r2SCAN+rVV10 gives rhombohedral AgTlNa2Cl6 in R3 a mean atoms-in-molecules (AIM) basin volume for Na of 9.2 Å^3, a mean atoms-in-molecules (AIM) basin volume for Tl of 18.1 Å^3, a mean atoms-in-molecules (AIM) basin volume for Ag of 19.1 Å^3 and a mean atoms-in-molecules (AIM) basin volume for Cl of 31.3 Å^3.
r2SCAN meta-GGA predicts that orthorhombic Er3SiO10Se2F in Pnna has a mean atoms-in-molecules (AIM) basin volume for Er of 12.4 Å^3, a mean atoms-in-molecules (AIM) basin volume for Si of 2.9 Å^3, a mean atoms-in-molecules (AIM) basin volume for Se of 14.3 Å^3, a mean atoms-in-molecules (AIM) basin volume for O of 14.5 Å^3 and a mean atoms-in-molecules (AIM) basin volume for F of 14.2 Å^3.
r2SCAN meta-GGA gives hexagonal Ca5P3O12 in P63/m a mean atoms-in-molecules (AIM) basin volume for Ca of 13.1 Å^3, a mean atoms-in-molecules (AIM) basin volume for P of 2.8 Å^3 and a mean atoms-in-molecules (AIM) basin volume for O of 15.0 Å^3.
r2SCAN meta-GGA gives monoclinic RuSi in C2/m a mean atoms-in-molecules (AIM) basin volume for Ru of 15.3 Å^3 and a mean atoms-in-molecules (AIM) basin volume for Si of 10.1 Å^3.
r2SCAN meta-GGA gives monoclinic In4Au2Pd3 in C2/m a mean atoms-in-molecules (AIM) basin volume for Pd of 18.3 Å^3, a mean atoms-in-molecules (AIM) basin volume for Au of 21.0 Å^3 and a mean atoms-in-molecules (AIM) basin volume for In of 17.9 Å^3.
r2SCAN+U gives Na3VP3O9N in P213 a mean atoms-in-molecules (AIM) basin volume for Na of 9.2 Å^3, a mean atoms-in-molecules (AIM) basin volume for V of 7.8 Å^3, a mean atoms-in-molecules (AIM) basin volume for P of 3.0 Å^3, a mean atoms-in-molecules (AIM) basin volume for O of 16.7 Å^3 and a mean atoms-in-molecules (AIM) basin volume for N of 14.6 Å^3.
r2SCAN+rVV10 predicts that triclinic HgPF6Br in P1 has a mean atoms-in-molecules (AIM) basin volume for Hg of 21.3 Å^3, a mean atoms-in-molecules (AIM) basin volume for P of 2.2 Å^3, a mean atoms-in-molecules (AIM) basin volume for Br of 31.8 Å^3 and a mean atoms-in-molecules (AIM) basin volume for F of 13.7 Å^3.
r2SCAN meta-GGA predicts that monoclinic Ir2TaSc in Pm has a mean atoms-in-molecules (AIM) basin volume for Sc of 9.4 Å^3, a mean atoms-in-molecules (AIM) basin volume for Ta of 13.3 Å^3 and a mean atoms-in-molecules (AIM) basin volume for Ir of 21.5 Å^3.
r2SCAN+rVV10 predicts that rhombohedral Lu2GeI2 in R-3m has a mean atoms-in-molecules (AIM) basin volume for Lu of 15.7 Å^3, a mean atoms-in-molecules (AIM) basin volume for Ge of 32.8 Å^3 and a mean atoms-in-molecules (AIM) basin volume for I of 44.5 Å^3.
r2SCAN meta-GGA predicts that BaSrSi2 in Pmc21 has a mean atoms-in-molecules (AIM) basin volume for Ba of 30.0 Å^3, a mean atoms-in-molecules (AIM) basin volume for Sr of 22.4 Å^3 and a mean atoms-in-molecules (AIM) basin volume for Si of 33.0 Å^3.
r2SCAN meta-GGA gives tetragonal ordered Hf0.2Zr0.8Ru in P4/mmm a mean atoms-in-molecules (AIM) basin volume for Hf of 13.0 Å^3, a mean atoms-in-molecules (AIM) basin volume for Zr of 13.0 Å^3 and a mean atoms-in-molecules (AIM) basin volume for Ru of 21.4 Å^3.
r2SCAN meta-GGA predicts that Sc3Mg2In in P-3m1 has a mean atoms-in-molecules (AIM) basin volume for Sc of 16.0 Å^3, a mean atoms-in-molecules (AIM) basin volume for Mg of 19.4 Å^3 and a mean atoms-in-molecules (AIM) basin volume for In of 44.9 Å^3.
r2SCAN meta-GGA gives Tl2Cd3F8 in C2/m a mean atoms-in-molecules (AIM) basin volume for Tl of 32.2 Å^3, a mean atoms-in-molecules (AIM) basin volume for Cd of 14.9 Å^3 and a mean atoms-in-molecules (AIM) basin volume for F of 16.4 Å^3.
r2SCAN+rVV10 gives trigonal ordered Cs0.5Rb0.5PbSb in P3m1 a mean atoms-in-molecules (AIM) basin volume for Cs of 41.7 Å^3, a mean atoms-in-molecules (AIM) basin volume for Rb of 31.3 Å^3, a mean atoms-in-molecules (AIM) basin volume for Pb of 41.8 Å^3 and a mean atoms-in-molecules (AIM) basin volume for Sb of 44.9 Å^3.
r2SCAN meta-GGA predicts that tetragonal ZnNd2BaO5 in I4/mcm has a mean atoms-in-molecules (AIM) basin volume for Ba of 22.6 Å^3, a mean atoms-in-molecules (AIM) basin volume for Nd of 15.8 Å^3, a mean atoms-in-molecules (AIM) basin volume for Zn of 10.5 Å^3 and a mean atoms-in-molecules (AIM) basin volume for O of 13.6 Å^3.
r2SCAN meta-GGA gives triclinic Ag9Ge2O11N in P1 a mean atoms-in-molecules (AIM) basin volume for Ag of 18.8 Å^3, a mean atoms-in-molecules (AIM) basin volume for Ge of 7.7 Å^3, a mean atoms-in-molecules (AIM) basin volume for N of 5.7 Å^3 and a mean atoms-in-molecules (AIM) basin volume for O of 12.8 Å^3.